Relaxed structures from a DFT study of Zn substituting for Al at the coincidence interface of Al-terminated θ-CuAl2(001) with two sheets of graphene

They can include metastable forms and reference structures, such as a clean host or a free molecule. Learned potentials proposed many of the starting structures, and made any amorphous part.

A periodic cell (Al63Cu32Zn), relaxed in r2SCAN+rVV10:
96
Lattice="11.9776 0 0 0 11.9776 0 0 0 9.5793" pbc="T T T"
Al 2.048 0.943 0
Al 5.042 2.033 0
Al 11.045 2.058 0.001
Al 3.942 5.021 0
Al 5.032 8.022 -0.001
Al 9.937 11.022 -0.001
Cu 0 0 1.196
Cu 3.004 2.976 1.195
Cu 8.987 2.991 1.196
Cu 5.984 5.981 1.197
Cu 11.964 5.996 1.194
Cu 2.99 8.975 1.196
Cu 8.978 8.98 1.197
Cu 5.991 11.97 1.196
Al 3.947 0.943 2.393
Al 9.933 0.947 2.395
Al 0.956 2.038 2.391
Al 6.945 2.035 2.393
Al 5.034 3.939 2.394
Al 11.026 3.947 2.39
Al 2.029 5.02 2.376
Al 8.026 5.03 2.395
Al 3.939 6.929 2.39
Al 9.93 6.936 2.392
Al 0.949 8.025 2.393
Al 6.938 8.023 2.395
Al 5.033 9.929 2.395
Al 11.021 9.935 2.394
Al 2.039 11.018 2.395
Al 8.028 11.019 2.394
Cu 2.991 2.988 3.589
Cu 8.985 2.99 3.591
Cu 5.982 5.981 3.591
Cu 11.975 5.981 3.589
Cu 2.991 8.974 3.59
Cu 8.981 8.977 3.591
Cu 5.987 11.972 3.591
Cu 11.975 11.975 3.592
Al 2.041 0.945 4.788
Al 8.03 0.949 4.789
Al 5.033 2.036 4.789
Al 11.024 2.038 4.79
Al 0.952 3.943 4.787
Al 6.939 3.939 4.788
Al 3.942 5.027 4.788
Al 9.932 5.032 4.788
Al 2.037 6.933 4.788
Al 8.022 6.939 4.788
Al 5.033 8.023 4.789
Al 11.023 8.023 4.788
Al 0.949 9.93 4.788
Al 6.939 9.93 4.788
Al 3.949 11.014 4.788
Al 9.935 11.021 4.789
Cu 2.989 2.989 5.987
Cu 8.983 2.991 5.987
Cu -0.001 5.981 5.986
Cu 5.983 5.981 5.986
Cu 2.99 8.975 5.986
Cu 8.98 8.978 5.985
Cu 0 11.974 5.987
Cu 5.989 11.972 5.985
Al 3.947 0.943 7.182
Al 9.934 0.948 7.183
Al 0.956 2.039 7.188
Al 6.945 2.035 7.184
Al 5.034 3.938 7.182
Al 11.026 3.947 7.187
Al 2.03 5.021 7.2
Al 8.026 5.03 7.184
Al 3.94 6.931 7.185
Al 9.93 6.937 7.181
Al 0.949 8.025 7.181
Al 6.938 8.023 7.182
Al 5.033 9.929 7.181
Al 11.021 9.935 7.185
Al 2.039 11.018 7.184
Al 8.028 11.019 7.184
Cu 11.976 0.002 8.383
Cu 3.007 2.976 8.381
Cu 8.989 2.991 8.382
Cu 5.983 5.981 8.381
Cu 11.963 5.998 8.38
Cu 2.992 8.975 8.38
Cu 8.98 8.98 8.38
Cu 5.989 11.971 8.38
Al 8.031 0.951 9.578
Al 6.945 3.943 9.578
Zn 0.971 3.962 9.574
Al 9.931 5.039 9.578
Al 2.03 6.934 9.577
Al 8.019 6.942 9.578
Al 11.02 8.033 9.578
Al 0.952 9.936 9.578
Al 6.937 9.928 9.577
Al 3.952 11.011 9.577

A periodic cell (Al59C80Cu30Zn), relaxed in r2SCAN+rVV10 with the first 58 atoms held:
170
Lattice="5.9905 5.9905 0 -11.981 5.9905 0 -0.4196 -0.4196 19.7198" pbc="T T T"
C -1.664 1.918 14.944
C -3.055 2.309 14.935
C 0.729 2.502 14.941
C -0.66 2.914 14.92
C -5.859 3.106 14.927
C -7.25 3.51 14.918
C -1.061 4.307 14.917
C -2.451 4.716 14.936
C -7.655 4.902 14.927
C -9.041 5.315 14.938
C -0.06 5.302 14.94
C -5.254 5.507 14.93
C 3.722 5.499 14.941
C 2.335 5.91 14.925
C -2.864 6.102 14.932
C -4.254 6.506 14.918
C -9.45 6.704 14.92
C -10.842 7.105 14.925
C 1.934 7.302 14.92
C -8.452 7.706 14.935
C 0.545 7.71 14.938
C -4.659 7.897 14.932
C -6.044 8.309 14.936
C -2.257 8.504 14.942
C -8.843 9.097 14.944
C -6.454 9.7 14.917
C -7.846 10.1 14.92
C -5.459 10.701 14.94
C -1.261 0.516 14.996
C 1.737 3.51 14.996
C -3.456 3.708 14.985
C -4.858 4.113 14.963
C 1.332 4.911 14.953
C -6.648 5.902 14.963
C -11.84 6.102 14.953
C -0.46 6.701 14.998
C -1.862 7.109 14.981
C -7.053 7.305 14.985
C -3.652 8.898 14.981
C -4.059 10.301 14.998
Cu -1.098 0.675 17.244
Cu 1.895 3.673 17.244
Cu -3.961 3.789 17.232
Cu -6.971 6.799 17.232
Cu -0.973 6.787 17.231
Cu -3.974 9.788 17.231
Al -3.086 1.701 18.49
Al -6.033 2.825 18.484
Al -0.11 2.755 18.494
Al -7.935 4.728 18.484
Al -1.942 4.727 18.487
Al 3.975 4.66 18.494
Al -10.982 5.792 18.486
Al -4.933 5.828 18.483
Al 1.022 5.769 18.486
Al -9.06 7.675 18.49
Al -3.03 7.73 18.478
Al -6.034 8.819 18.487
Al 1.433 2.11 1.116
Al -1.547 3.211 1.104
Al -5.63 5.133 1.087
Al 0.344 5.118 1.112
Al -8.629 6.231 1.099
Al -2.638 6.23 1.101
Al 3.33 6.202 1.115
Al -4.531 8.125 1.1
Al 1.462 8.121 1.098
Al -7.546 9.212 1.103
Al -1.531 9.227 1.105
Al -5.645 11.106 1.111
Cu -0.609 1.168 2.306
Cu -3.587 4.176 2.286
Cu 2.388 4.161 2.306
Cu -6.584 7.174 2.286
Cu -0.587 7.17 2.282
Cu -3.589 10.174 2.282
Al -2.631 2.14 3.485
Al -5.621 3.212 3.473
Al 0.363 3.196 3.503
Al -7.545 5.139 3.473
Al -1.554 5.137 3.472
Al 4.417 5.134 3.503
Al -10.552 6.207 3.483
Al -4.558 6.201 3.471
Al 1.438 6.199 3.484
Al -8.62 8.13 3.486
Al -2.625 8.135 3.465
Al -5.625 9.207 3.47
Cu -0.605 1.172 4.71
Cu -3.594 4.173 4.681
Cu 2.393 4.165 4.71
Cu -6.586 7.166 4.68
Cu -0.597 7.17 4.673
Cu -3.589 10.164 4.672
Al -4.543 2.117 5.836
Al 0.341 5.126 5.849
Al -8.642 6.218 5.835
Al -2.652 6.221 5.816
Al -4.537 8.108 5.814
Al -1.539 9.217 5.84
Al -5.636 11.104 5.847
Al 1.437 2.126 5.883
Al -1.546 3.226 5.856
Al -5.632 5.13 5.865
Al 3.345 6.205 5.883
Al -7.531 9.211 5.856
Cu -3.592 4.156 7.115
Cu -6.601 7.167 7.117
Cu -0.613 7.178 7.119
Cu -3.583 10.148 7.116
Cu -0.601 1.18 7.18
Cu 2.402 4.168 7.179
Al -2.711 2.09 8.104
Al -5.668 3.253 8.091
Al 0.257 3.325 8.095
Al 4.549 5.026 8.093
Al -7.511 5.097 8.094
Al -1.599 5.166 8.137
Al -10.502 6.206 8.117
Zn -4.527 6.225 8.118
Al 1.437 6.242 8.12
Al -2.737 8.028 8.068
Al -8.669 8.053 8.104
Al -5.592 9.159 8.137
C -1.266 0.455 11.616
C -0.263 1.458 11.614
C -3.063 2.251 11.605
C -4.457 2.656 11.606
C -0.667 2.85 11.611
C -2.06 3.255 11.605
C -7.257 3.45 11.621
C 1.729 3.45 11.616
C 0.336 3.854 11.613
C -4.861 4.049 11.613
C -6.253 4.453 11.621
C 2.733 4.453 11.614
C -2.465 4.648 11.602
C -3.858 5.053 11.607
C -9.053 5.246 11.607
C -0.068 5.247 11.61
C -10.447 5.652 11.605
C -1.461 5.652 11.604
C -6.657 5.845 11.612
C 2.329 5.845 11.611
C -8.05 6.25 11.606
C 0.936 6.25 11.604
C -4.262 6.445 11.61
C -5.654 6.849 11.607
C 3.332 6.848 11.614
C -10.852 7.045 11.612
C -1.866 7.045 11.616
C -3.258 7.449 11.618
C -8.456 7.643 11.606
C 0.53 7.644 11.607
C -9.848 8.048 11.614
C -0.862 8.048 11.616
C -6.059 8.241 11.601
C -7.452 8.647 11.605
C -3.661 8.841 11.615
C -5.055 9.246 11.604
C -2.658 9.844 11.616
C -7.856 10.039 11.612
C -5.46 10.639 11.611
C -6.852 11.043 11.614
Cu -1.041 0.73 19.623
Cu 1.95 3.729 19.624
Cu -3.997 3.766 19.606
Cu -6.994 6.764 19.605
Cu -1.004 6.763 19.608
Cu -3.997 9.756 19.607

A periodic cell (Al59C80Cu30Zn), relaxed in r2SCAN+rVV10 with the first 58 atoms held:
170
Lattice="5.9905 5.9905 0 -11.981 5.9905 0 -0.4196 -0.4196 19.7198" pbc="T T T"
C -1.664 1.918 14.944
C -3.055 2.309 14.935
C 0.729 2.502 14.941
C -0.66 2.914 14.92
C -5.859 3.106 14.927
C -7.25 3.51 14.918
C -1.061 4.307 14.917
C -2.451 4.716 14.936
C -7.655 4.902 14.927
C -9.041 5.315 14.938
C -0.06 5.302 14.94
C -5.254 5.507 14.93
C 3.722 5.499 14.941
C 2.335 5.91 14.925
C -2.864 6.102 14.932
C -4.254 6.506 14.918
C -9.45 6.704 14.92
C -10.842 7.105 14.925
C 1.934 7.302 14.92
C -8.452 7.706 14.935
C 0.545 7.71 14.938
C -4.659 7.897 14.932
C -6.044 8.309 14.936
C -2.257 8.504 14.942
C -8.843 9.097 14.944
C -6.454 9.7 14.917
C -7.846 10.1 14.92
C -5.459 10.701 14.94
C -1.261 0.516 14.996
C 1.737 3.51 14.996
C -3.456 3.708 14.985
C -4.858 4.113 14.963
C 1.332 4.911 14.953
C -6.648 5.902 14.963
C -11.84 6.102 14.953
C -0.46 6.701 14.998
C -1.862 7.109 14.981
C -7.053 7.305 14.985
C -3.652 8.898 14.981
C -4.059 10.301 14.998
Cu -1.098 0.675 17.244
Cu 1.895 3.673 17.244
Cu -3.961 3.789 17.232
Cu -6.971 6.799 17.232
Cu -0.973 6.787 17.231
Cu -3.974 9.788 17.231
Al -3.086 1.701 18.49
Al -6.033 2.825 18.484
Al -0.11 2.755 18.494
Al -7.935 4.728 18.484
Al -1.942 4.727 18.487
Al 3.975 4.66 18.494
Al -10.982 5.792 18.486
Al -4.933 5.828 18.483
Al 1.022 5.769 18.486
Al -9.06 7.675 18.49
Al -3.03 7.73 18.478
Al -6.034 8.819 18.487
Al 1.434 2.112 1.116
Al -1.544 3.214 1.101
Al -5.631 5.133 1.087
Al 0.345 5.12 1.113
Al -8.631 6.23 1.099
Al -2.637 6.23 1.1
Al 3.331 6.204 1.117
Al -4.53 8.126 1.101
Al 1.46 8.121 1.099
Al -7.545 9.215 1.103
Al -1.532 9.227 1.104
Al -5.642 11.108 1.113
Cu -0.607 1.17 2.306
Cu -3.586 4.175 2.278
Cu 2.39 4.163 2.307
Cu -6.586 7.176 2.28
Cu -0.588 7.172 2.288
Cu -3.588 10.173 2.289
Al -2.628 2.14 3.482
Al -5.623 3.216 3.471
Al 0.367 3.2 3.504
Al -7.546 5.143 3.473
Al -1.553 5.136 3.469
Al 4.421 5.138 3.504
Al -10.549 6.207 3.486
Al -4.554 6.207 3.464
Al 1.437 6.201 3.485
Al -8.621 8.133 3.485
Al -2.622 8.14 3.471
Al -5.625 9.207 3.472
Cu -0.595 1.177 4.711
Cu -3.59 4.175 4.669
Cu 2.397 4.175 4.712
Cu -6.585 7.172 4.673
Cu -0.596 7.176 4.679
Cu -3.585 10.166 4.683
Al -4.531 2.129 5.832
Al -1.545 3.233 5.847
Al -5.64 5.124 5.835
Al -8.631 6.23 5.838
Al -2.645 6.23 5.812
Al -4.53 8.117 5.818
Al 1.445 2.137 5.887
Al 0.345 5.13 5.855
Al 3.355 6.215 5.885
Al -7.527 9.213 5.852
Al -1.547 9.211 5.867
Al -5.636 11.11 5.856
Cu -3.596 4.189 7.111
Cu -6.571 7.164 7.121
Cu -0.582 7.176 7.114
Cu -3.585 10.179 7.118
Cu -0.595 1.183 7.181
Cu 2.399 4.177 7.182
Al -2.685 2.131 8.109
Al -5.652 3.25 8.095
Al 0.244 3.333 8.092
Al 4.543 5.026 8.096
Al -7.496 5.093 8.09
Al -1.595 5.193 8.141
Al -10.478 6.241 8.113
Al -4.455 6.299 8.072
Al 1.472 6.274 8.11
Al -8.636 8.08 8.113
Zn -2.664 8.099 8.111
Al -5.58 9.177 8.137
C -1.222 0.617 11.619
C -2.614 1.02 11.618
C 1.173 1.217 11.613
C -0.219 1.62 11.617
C 2.176 2.22 11.616
C -3.019 2.413 11.61
C -4.413 2.818 11.61
C -0.623 3.013 11.615
C -2.016 3.417 11.611
C -7.212 3.612 11.623
C 1.773 3.612 11.619
C -8.604 4.016 11.616
C 0.381 4.016 11.616
C -4.817 4.211 11.619
C 4.169 4.211 11.614
C -6.209 4.615 11.626
C 2.777 4.615 11.617
C -2.421 4.81 11.606
C -3.814 5.214 11.615
C 5.173 5.214 11.615
C -9.009 5.408 11.608
C -0.023 5.409 11.611
C -10.403 5.814 11.605
C -1.417 5.814 11.605
C -6.613 6.007 11.62
C 2.374 6.007 11.614
C -8.006 6.411 11.61
C 0.98 6.412 11.606
C -4.217 6.607 11.618
C -5.61 7.011 11.615
C -1.821 7.207 11.614
C -3.214 7.611 11.619
C -8.411 7.805 11.609
C 0.575 7.806 11.608
C -0.818 8.21 11.615
C -6.015 8.403 11.607
C -7.407 8.809 11.61
C -3.617 9.003 11.615
C -5.01 9.408 11.605
C -5.415 10.801 11.61
Cu -1.041 0.731 19.623
Cu 1.951 3.73 19.624
Cu -3.997 3.766 19.603
Cu -6.995 6.764 19.604
Cu -1.005 6.762 19.61
Cu -3.998 9.756 19.61

A periodic cell (Al59C80Cu30Zn), relaxed in r2SCAN+rVV10 with the first 58 atoms held:
170
Lattice="5.9905 5.9905 0 -11.981 5.9905 0 -0.4196 -0.4196 19.7198" pbc="T T T"
C -1.664 1.918 14.944
C -3.055 2.309 14.935
C 0.729 2.502 14.941
C -0.66 2.914 14.92
C -5.859 3.106 14.927
C -7.25 3.51 14.918
C -1.061 4.307 14.917
C -2.451 4.716 14.936
C -7.655 4.902 14.927
C -9.041 5.315 14.938
C -0.06 5.302 14.94
C -5.254 5.507 14.93
C 3.722 5.499 14.941
C 2.335 5.91 14.925
C -2.864 6.102 14.932
C -4.254 6.506 14.918
C -9.45 6.704 14.92
C -10.842 7.105 14.925
C 1.934 7.302 14.92
C -8.452 7.706 14.935
C 0.545 7.71 14.938
C -4.659 7.897 14.932
C -6.044 8.309 14.936
C -2.257 8.504 14.942
C -8.843 9.097 14.944
C -6.454 9.7 14.917
C -7.846 10.1 14.92
C -5.459 10.701 14.94
C -1.261 0.516 14.996
C 1.737 3.51 14.996
C -3.456 3.708 14.985
C -4.858 4.113 14.963
C 1.332 4.911 14.953
C -6.648 5.902 14.963
C -11.84 6.102 14.953
C -0.46 6.701 14.998
C -1.862 7.109 14.981
C -7.053 7.305 14.985
C -3.652 8.898 14.981
C -4.059 10.301 14.998
Cu -1.098 0.675 17.244
Cu 1.895 3.673 17.244
Cu -3.961 3.789 17.232
Cu -6.971 6.799 17.232
Cu -0.973 6.787 17.231
Cu -3.974 9.788 17.231
Al -3.086 1.701 18.49
Al -6.033 2.825 18.484
Al -0.11 2.755 18.494
Al -7.935 4.728 18.484
Al -1.942 4.727 18.487
Al 3.975 4.66 18.494
Al -10.982 5.792 18.486
Al -4.933 5.828 18.483
Al 1.022 5.769 18.486
Al -9.06 7.675 18.49
Al -3.03 7.73 18.478
Al -6.034 8.819 18.487
Al 1.437 2.107 1.113
Al -1.545 3.214 1.098
Al -5.63 5.133 1.089
Al 0.343 5.119 1.108
Al -8.628 6.228 1.103
Al -2.636 6.229 1.102
Al 3.331 6.203 1.115
Al -4.531 8.126 1.103
Al 1.461 8.121 1.098
Al -7.543 9.212 1.101
Al -1.533 9.226 1.108
Al -5.643 11.105 1.111
Cu -0.607 1.17 2.3
Cu -3.585 4.175 2.281
Cu 2.389 4.161 2.3
Cu -6.582 7.174 2.288
Cu -0.587 7.171 2.284
Cu -3.588 10.17 2.293
Al -2.628 2.138 3.478
Al -5.619 3.212 3.473
Al 0.365 3.197 3.498
Al -7.549 5.143 3.481
Al -1.552 5.135 3.473
Al 4.421 5.134 3.498
Al -10.549 6.205 3.483
Al -4.55 6.206 3.466
Al 1.439 6.199 3.479
Al -8.619 8.13 3.482
Al -2.626 8.133 3.469
Al -5.619 9.201 3.483
Cu -0.6 1.174 4.702
Cu -3.585 4.172 4.671
Cu 2.394 4.169 4.702
Cu -6.578 7.167 4.686
Cu -0.595 7.166 4.674
Cu -3.587 10.156 4.69
Al -4.527 2.113 5.827
Al -1.537 3.223 5.848
Al -5.635 5.113 5.826
Al 0.35 5.121 5.848
Al -8.637 6.224 5.848
Al -2.653 6.227 5.825
Al -7.526 9.211 5.839
Al -1.532 9.211 5.836
Al -5.633 11.104 5.84
Al 1.448 2.125 5.873
Al 3.364 6.196 5.892
Al -4.551 8.128 5.876
Cu -3.587 4.17 7.112
Cu -6.593 7.146 7.125
Cu -0.598 7.17 7.118
Cu -3.563 10.168 7.129
Cu -0.595 1.169 7.172
Cu 2.411 4.171 7.169
Al -2.692 2.1 8.098
Al -5.641 3.233 8.094
Al 0.294 3.285 8.102
Al 4.589 4.98 8.089
Al -7.486 5.082 8.098
Al -1.55 5.13 8.11
Al -10.493 6.222 8.121
Al -4.518 6.229 8.089
Al 1.461 6.252 8.108
Al -8.646 8.077 8.114
Al -2.681 8.075 8.08
Zn -5.598 9.179 8.158
C -1.289 0.497 11.618
C -0.286 1.5 11.616
C -3.086 2.293 11.609
C -4.479 2.698 11.609
C -0.69 2.892 11.614
C -2.082 3.297 11.609
C -7.279 3.492 11.623
C 1.707 3.492 11.619
C 0.314 3.896 11.616
C -4.884 4.091 11.618
C -6.276 4.495 11.625
C 2.71 4.495 11.617
C -2.487 4.689 11.606
C -3.88 5.094 11.613
C -9.076 5.288 11.607
C -0.09 5.289 11.612
C -10.47 5.693 11.604
C -1.483 5.694 11.606
C -6.68 5.887 11.617
C 2.307 5.887 11.613
C -8.073 6.292 11.608
C 0.913 6.292 11.606
C -4.284 6.487 11.616
C -5.677 6.891 11.611
C 3.31 6.89 11.616
C -10.874 7.087 11.613
C -1.888 7.087 11.617
C -3.281 7.491 11.621
C -8.478 7.685 11.608
C 0.508 7.686 11.609
C -9.871 8.09 11.617
C -0.885 8.09 11.617
C -6.081 8.284 11.604
C -7.474 8.689 11.608
C -3.684 8.883 11.615
C -5.078 9.288 11.604
C -2.681 9.886 11.616
C -7.878 10.081 11.614
C -5.483 10.68 11.61
C -6.875 11.085 11.615
Cu -1.042 0.731 19.62
Cu 1.951 3.729 19.622
Cu -3.998 3.766 19.604
Cu -6.994 6.763 19.607
Cu -1.005 6.763 19.609
Cu -3.997 9.755 19.612

A periodic cell (Al59C80Cu30Zn), relaxed in r2SCAN+rVV10 with the first 58 atoms held:
170
Lattice="5.9905 5.9905 0 -11.981 5.9905 0 -0.4196 -0.4196 19.7198" pbc="T T T"
C -1.664 1.918 14.944
C -3.055 2.309 14.935
C 0.729 2.502 14.941
C -0.66 2.914 14.92
C -5.859 3.106 14.927
C -7.25 3.51 14.918
C -1.061 4.307 14.917
C -2.451 4.716 14.936
C -7.655 4.902 14.927
C -9.041 5.315 14.938
C -0.06 5.302 14.94
C -5.254 5.507 14.93
C 3.722 5.499 14.941
C 2.335 5.91 14.925
C -2.864 6.102 14.932
C -4.254 6.506 14.918
C -9.45 6.704 14.92
C -10.842 7.105 14.925
C 1.934 7.302 14.92
C -8.452 7.706 14.935
C 0.545 7.71 14.938
C -4.659 7.897 14.932
C -6.044 8.309 14.936
C -2.257 8.504 14.942
C -8.843 9.097 14.944
C -6.454 9.7 14.917
C -7.846 10.1 14.92
C -5.459 10.701 14.94
C -1.261 0.516 14.996
C 1.737 3.51 14.996
C -3.456 3.708 14.985
C -4.858 4.113 14.963
C 1.332 4.911 14.953
C -6.648 5.902 14.963
C -11.84 6.102 14.953
C -0.46 6.701 14.998
C -1.862 7.109 14.981
C -7.053 7.305 14.985
C -3.652 8.898 14.981
C -4.059 10.301 14.998
Cu -1.098 0.675 17.244
Cu 1.895 3.673 17.244
Cu -3.961 3.789 17.232
Cu -6.971 6.799 17.232
Cu -0.973 6.787 17.231
Cu -3.974 9.788 17.231
Al -3.086 1.701 18.49
Al -6.033 2.825 18.484
Al -0.11 2.755 18.494
Al -7.935 4.728 18.484
Al -1.942 4.727 18.487
Al 3.975 4.66 18.494
Al -10.982 5.792 18.486
Al -4.933 5.828 18.483
Al 1.022 5.769 18.486
Al -9.06 7.675 18.49
Al -3.03 7.73 18.478
Al -6.034 8.819 18.487
Al 1.435 2.11 1.115
Al -1.545 3.214 1.101
Al -5.63 5.134 1.087
Al 0.343 5.12 1.111
Al -8.628 6.228 1.101
Al -2.635 6.229 1.102
Al 3.33 6.204 1.115
Al -4.529 8.124 1.099
Al 1.461 8.121 1.1
Al -7.544 9.213 1.102
Al -1.532 9.226 1.105
Al -5.644 11.105 1.111
Cu -0.608 1.169 2.305
Cu -3.587 4.177 2.282
Cu 2.389 4.161 2.305
Cu -6.581 7.174 2.282
Cu -0.589 7.174 2.286
Cu -3.588 10.169 2.286
Al -2.63 2.141 3.482
Al -5.619 3.21 3.475
Al 0.366 3.196 3.503
Al -7.547 5.141 3.473
Al -1.555 5.138 3.478
Al 4.42 5.135 3.499
Al -10.548 6.205 3.481
Al -4.551 6.206 3.465
Al 1.436 6.201 3.482
Al -8.621 8.128 3.479
Al -2.625 8.134 3.467
Al -5.622 9.205 3.476
Cu -0.594 1.171 4.707
Cu -3.59 4.175 4.677
Cu 2.396 4.164 4.707
Cu -6.585 7.166 4.673
Cu -0.598 7.172 4.68
Cu -3.585 10.162 4.678
Al -4.536 2.122 5.84
Al -1.536 3.222 5.843
Al -5.638 5.116 5.828
Al 0.349 5.119 5.842
Al -8.646 6.231 5.834
Al -4.531 8.107 5.826
Al -7.526 9.209 5.846
Al -1.534 9.215 5.838
Al -5.632 11.103 5.848
Al 1.429 2.144 5.91
Al -2.631 6.205 5.855
Al 3.345 6.216 5.873
Cu -3.584 4.172 7.128
Cu -6.586 7.162 7.117
Cu -0.599 7.165 7.134
Cu -3.58 10.159 7.122
Cu -0.606 1.158 7.159
Cu 2.423 4.182 7.156
Al -2.679 2.103 8.111
Al -5.652 3.244 8.099
Zn 0.322 3.26 8.132
Al -1.47 5.049 8.099
Al -7.498 5.093 8.086
Al 4.518 5.052 8.107
Al -10.494 6.232 8.109
Al -4.522 6.236 8.088
Al 1.463 6.239 8.12
Al -8.657 8.078 8.103
Al -2.688 8.074 8.078
Al -5.621 9.198 8.113
C -1.294 0.595 11.618
C -2.686 0.998 11.617
C 1.101 1.195 11.611
C -0.291 1.599 11.614
C 2.104 2.198 11.613
C -3.091 2.392 11.61
C -4.484 2.797 11.61
C -0.695 2.991 11.614
C -2.087 3.395 11.61
C -7.284 3.59 11.626
C 1.701 3.59 11.616
C -8.677 3.994 11.62
C 0.308 3.994 11.615
C -4.889 4.189 11.62
C 4.097 4.189 11.613
C -6.281 4.593 11.628
C 2.705 4.593 11.615
C -2.492 4.788 11.609
C -3.885 5.193 11.616
C 5.101 5.193 11.614
C -9.081 5.387 11.61
C -0.096 5.387 11.612
C -10.475 5.792 11.605
C -1.488 5.792 11.609
C -6.685 5.986 11.62
C 2.301 5.985 11.614
C -8.078 6.39 11.611
C 0.908 6.39 11.607
C -4.289 6.585 11.62
C -5.682 6.989 11.616
C -1.893 7.185 11.619
C -3.286 7.589 11.625
C -8.483 7.784 11.607
C 0.503 7.784 11.61
C -0.89 8.188 11.619
C -6.087 8.382 11.608
C -7.479 8.787 11.608
C -3.689 8.981 11.62
C -5.083 9.386 11.609
C -5.487 10.779 11.611
Cu -1.041 0.731 19.623
Cu 1.951 3.729 19.624
Cu -3.998 3.766 19.605
Cu -6.995 6.764 19.604
Cu -1.005 6.763 19.609
Cu -3.998 9.755 19.609

A periodic cell (Al59C80Cu30Zn), relaxed in r2SCAN+rVV10 with the first 58 atoms held:
170
Lattice="5.9905 5.9905 0 -11.981 5.9905 0 -0.4196 -0.4196 19.7198" pbc="T T T"
C -1.664 1.918 14.944
C -3.055 2.309 14.935
C 0.729 2.502 14.941
C -0.66 2.914 14.92
C -5.859 3.106 14.927
C -7.25 3.51 14.918
C -1.061 4.307 14.917
C -2.451 4.716 14.936
C -7.655 4.902 14.927
C -9.041 5.315 14.938
C -0.06 5.302 14.94
C -5.254 5.507 14.93
C 3.722 5.499 14.941
C 2.335 5.91 14.925
C -2.864 6.102 14.932
C -4.254 6.506 14.918
C -9.45 6.704 14.92
C -10.842 7.105 14.925
C 1.934 7.302 14.92
C -8.452 7.706 14.935
C 0.545 7.71 14.938
C -4.659 7.897 14.932
C -6.044 8.309 14.936
C -2.257 8.504 14.942
C -8.843 9.097 14.944
C -6.454 9.7 14.917
C -7.846 10.1 14.92
C -5.459 10.701 14.94
C -1.261 0.516 14.996
C 1.737 3.51 14.996
C -3.456 3.708 14.985
C -4.858 4.113 14.963
C 1.332 4.911 14.953
C -6.648 5.902 14.963
C -11.84 6.102 14.953
C -0.46 6.701 14.998
C -1.862 7.109 14.981
C -7.053 7.305 14.985
C -3.652 8.898 14.981
C -4.059 10.301 14.998
Cu -1.098 0.675 17.244
Cu 1.895 3.673 17.244
Cu -3.961 3.789 17.232
Cu -6.971 6.799 17.232
Cu -0.973 6.787 17.231
Cu -3.974 9.788 17.231
Al -3.086 1.701 18.49
Al -6.033 2.825 18.484
Al -0.11 2.755 18.494
Al -7.935 4.728 18.484
Al -1.942 4.727 18.487
Al 3.975 4.66 18.494
Al -10.982 5.792 18.486
Al -4.933 5.828 18.483
Al 1.022 5.769 18.486
Al -9.06 7.675 18.49
Al -3.03 7.73 18.478
Al -6.034 8.819 18.487
Al 1.433 2.112 1.114
Al -1.55 3.215 1.104
Al -5.63 5.133 1.089
Al 0.34 5.122 1.112
Al -8.632 6.231 1.098
Al -2.637 6.228 1.103
Al 3.327 6.207 1.112
Al -4.53 8.124 1.098
Al 1.456 8.124 1.103
Al -7.544 9.216 1.1
Al -1.534 9.223 1.108
Al -5.646 11.105 1.107
Cu -0.613 1.171 2.302
Cu -3.59 4.178 2.289
Cu 2.386 4.167 2.297
Cu -6.583 7.175 2.277
Cu -0.593 7.172 2.293
Cu -3.591 10.171 2.286
Al -2.635 2.143 3.486
Al -5.623 3.21 3.482
Al 0.358 3.204 3.491
Al -7.55 5.143 3.467
Al -1.562 5.14 3.485
Al 4.418 5.135 3.495
Al -10.558 6.203 3.482
Al -4.556 6.207 3.469
Al 1.43 6.204 3.487
Al -8.624 8.134 3.477
Al -2.63 8.136 3.471
Al -5.63 9.209 3.469
Cu -0.606 1.173 4.702
Cu -3.598 4.173 4.687
Cu 2.389 4.173 4.697
Cu -6.591 7.175 4.668
Cu -0.606 7.172 4.691
Cu -3.599 10.165 4.678
Al 1.44 2.121 5.848
Al -5.655 5.129 5.829
Al -8.65 6.225 5.812
Al -2.653 6.217 5.847
Al -4.55 8.111 5.827
Al -1.546 9.223 5.841
Al -4.55 2.127 5.858
Al -1.55 3.229 5.856
Al 0.343 5.126 5.854
Al 3.338 6.213 5.865
Al -7.54 9.216 5.856
Al -5.637 11.121 5.876
Cu -3.605 4.175 7.141
Cu -6.607 7.176 7.114
Cu -0.606 7.182 7.148
Cu -3.589 10.141 7.108
Cu -0.616 1.185 7.152
Cu 2.4 4.16 7.157
Al -2.696 2.093 8.107
Al -5.724 3.316 8.079
Al 0.313 3.253 8.111
Al -1.524 5.103 8.107
Al 4.504 5.066 8.101
Al -7.585 5.16 8.122
Zn -10.524 6.197 8.142
Al -4.552 6.239 8.096
Al 1.463 6.236 8.117
Al -8.739 8.005 8.082
Al -2.706 8.073 8.082
Al -5.639 9.213 8.111
C -1.304 0.529 11.618
C 1.091 1.129 11.611
C -0.301 1.532 11.615
C 2.094 2.131 11.617
C -3.102 2.325 11.61
C -4.495 2.73 11.61
C -0.706 2.924 11.615
C -2.098 3.329 11.61
C -7.295 3.524 11.625
C 1.691 3.524 11.62
C 0.298 3.928 11.617
C -4.9 4.123 11.619
C 4.086 4.123 11.614
C -6.292 4.527 11.628
C 2.694 4.527 11.617
C -2.503 4.722 11.607
C -3.896 5.126 11.615
C 5.09 5.127 11.614
C -9.092 5.321 11.609
C -0.106 5.321 11.613
C -10.486 5.726 11.604
C -1.499 5.726 11.608
C -6.696 5.92 11.621
C 2.291 5.919 11.615
C -8.089 6.324 11.612
C 0.897 6.324 11.608
C -4.3 6.519 11.619
C -5.693 6.923 11.616
C 3.294 6.923 11.618
C -1.904 7.119 11.618
C -3.296 7.523 11.623
C -8.494 7.717 11.611
C 0.492 7.718 11.61
C -0.901 8.122 11.618
C -6.098 8.316 11.607
C -7.49 8.721 11.61
C -3.7 8.915 11.618
C -5.094 9.32 11.606
C -2.697 9.919 11.618
C -5.498 10.713 11.609
Cu -1.042 0.732 19.621
Cu 1.95 3.731 19.62
Cu -3.998 3.766 19.608
Cu -6.995 6.764 19.602
Cu -1.005 6.762 19.612
Cu -3.997 9.756 19.609
